Simulation summary

Crystal	Space group	Case	Functional	Remark	Result	expt.
monoclinic Ag2In2GeO6	C2/m	neutral In vacancy (V(In)), 33-atom cell, from the pure elements	LDA	doubtful: it includes the strain energy of another functional's geometry	formation energy 6.58 eV	-
tetragonal SrCuGaN	P4/nmm	(100) surface, 3.7 Å film	GGA-PBEsol	-	surface energy 0.94 J/m²	-
tetragonal PdCuZnAl	P4mm	-	optB88-vdW	-	density of states within about 0.4 eV of the Fermi level 0.270 states/eV per atom	-
hexagonal Mg3RhCu2In3	P-62m	(10-10) surface, 19.7 Å film	r²SCAN	-	density of states within about 0.2 eV of the Fermi level 0.347 states/eV per atom	-
monoclinic Mg5CdS6	C2/m	(010) surface, 16.6 Å film	HSE12	-	ionization potential 5.68 eV	-
tetragonal Cu2HgSnTe4	I-42m	Sb on the Sn site (Sb(Sn)), 1 in 4	PBEsol+D3	doubtful: it includes the strain energy of another functional's geometry	substitution energy 0.98 eV	-
cubic Sc4SeS3	Pm-3m	Hf on the Sc site (Hf(Sc)) (next to 6 S), 1 in 16	GGA-PBEsol	-	density of states within about 0.4 eV of the Fermi level 0.555 states/eV per atom	-
hexagonal Sc3AlN2	P63/mmc	P on the N site (P(N)), 1 in 16	HISS	-	density of states within about 0.4 eV of the Fermi level 0.249 states/eV per atom	-
tetragonal KSb4F13	I-4	-	HSE	-	lattice constant a 9.843 Å; lattice constant c 6.379 Å	a = 9.636, c = 6.365 Å (X-ray diffraction)
rhombohedral Cu6Zn	R-3	(10-11) surface, 8.5 Å film	vdW-DF3-opt2	doubtful: it includes the strain energy of another functional's geometry	surface energy 1.92 J/m²	-
tetragonal HfMoN	P4/nmm	(100) surface, 9.5 Å film	GGA-PBEsol	-	density of states within about 0.2 eV of the Fermi level 0.620 states/eV per atom	-
hexagonal Zr5Ge3	P63/mcm	Sn on the Zr site (Sn(Zr)) (8-fold site), 1 in 20	SevenNet-0 (machine-learned potential)	-	substitution energy 1.33 eV	-